formula; system; functional; remark; ΔE_seg from the slab center, negative if favorable [eV per Ta]
vacuum-separated Hf0.5Zr0.5O2 (001) slab containing 6 cation layers and constructed from the monoclinic structure (space group P21/c); Hf and Zr in alternate planes, 2×1 cell, bare, doped with 1 Ta for Hf and 1 N for O per 53 Å² cell, dopants in the second cation layer at the face with the lower vacuum level before doping; r2SCAN on r2SCAN+rVV10 geometries; the same calculation in r2SCAN+rVV10 missed its lab check; -0.081